DFT results

* Ni4CBi2 (I4/mmm): r²SCAN d_NN(Ni–C) 1.81 Å, d_NN(Ni–Bi) 2.77 Å
* Li2Ca2IrO6 (C2/m, monoclinic): r²SCAN d_NN(Ir–O) 1.94 Å, d_NN(Li–O) 1.99 Å, d_NN(Ca–O) 2.32 Å
* La3CSb (Pm-3m): r2SCAN+rVV10 d_NN(La–C) 2.58 Å, d_NN(La–Sb) 3.65 Å
* Ni3Sn4 (R-3m, rhombohedral): r²SCAN shortest Ni–Ni bond length 2.50 Å, d_NN(Ni–Sn) 2.56 Å
* Bi2MgCrO6 (P-1, triclinic): r2SCAN+U d_NN(Cr–O) 1.87 Å, d_NN(Mg–O) 2.06 Å, d_NN(Bi–O) 2.33 Å
* Ca5Pd6Sn6 (Im-3m, cubic): r²SCAN d_NN(Pd–Sn) 2.73 Å, d_NN(Ca–Sn) 3.13 Å, d_NN(Ca–Pd) 3.25 Å
* VPO4·2H2O (P21/c, monoclinic): r2SCAN+U d_NN(H–O) 0.98 Å, d_NN(P–O) 1.54 Å, d_NN(V–O) 1.97 Å
* CrMnFe2 (F-43m, cubic): r²SCAN d_NN(Cr–Fe) 2.52 Å, d_NN(Cr–Mn) 2.52 Å, d_NN(Mn–Fe) 2.52 Å
* AgGa11Sn (C2/m, monoclinic): r²SCAN d_NN(Ag–Ga) 2.59 Å, shortest Ga–Ga bond length 2.59 Å, d_NN(Ga–Sn) 2.91 Å
* Ba3GdLuS6 (R-3c): r2SCAN+rVV10 d_NN(Lu–S) 2.65 Å, d_NN(Gd–S) 2.80 Å, d_NN(Ba–S) 3.14 Å
* Cs4ScNp3S8 (R-3m, rhombohedral): r2SCAN+rVV10 d_NN(Sc–S) 2.67 Å, d_NN(Np–S) 2.80 Å, d_NN(Cs–S) 3.45 Å
* Hf2MoCo3 (P63/mmc, hexagonal): r²SCAN shortest Co–Co bond length 2.42 Å, d_NN(Mo–Co) 2.52 Å, d_NN(Hf–Co) 2.87 Å